We ran r²SCAN+rVV10 on CsGeHgSe3 (C2/m, No. 12) and found that its density-of-states mass of conduction electrons is 0.90 m_0, its conduction band effective density of states Nc at 300 K is 2.1e+19 per cm³, its energy separation to the next conduction band is 0.53 eV, its effective mass (holes) is 1.7 m_0, its density of states effective mass of holes is 2.0 m_0 and its hole effective density of states (Nv) at 300 K is 7.1e+19 per cm³.
When K2Ag2TiS4 (C222) is calculated with r²SCAN+rVV10, the density-of-states mass of conduction electrons is 0.95 m_0, the conduction band effective density of states Nc at 300 K is 2.3e+19 per cm³, the energy separation to the next conduction band is 0.37 eV, the effective mass (holes) is 0.83 m_0, the density of states effective mass of holes is 2.3 m_0 and the hole effective density of states (Nv) at 300 K is 9e+19 per cm³.